Computed values

compound & system & functional & remark & C_Q(¹⁷O) [MHz] & asymmetry parameter of the nuclear quadrupole interaction \\
\hline
amorphous InGaZnO$_{4}$ (a-InGaZnO$_{4}$) & O atom (of a hydroxyl; neighbours Ga at 2.00 Å (which has 5 O), Zn at 2.04 Å (5 O), In at 2.31 Å (5 O); H at 0.972 Å; 0.97 Å from the defect) at interstitial H (charge -1; as a hydroxyl; nearest metals Ga at 2.3 Å, Ga at 2.4 Å, Zn at 2.4 Å, In at 2.6 Å and Zn at 2.7 Å) & r2SCAN & such values missed their lab check; a learned potential made the glass; it may ionize in a larger cell; metals trap two of the electrons, and in HSE06 such forms are almost never as stable as charge +1; includes a lasting rearrangement of the glass & -6.59 & 0.32 \\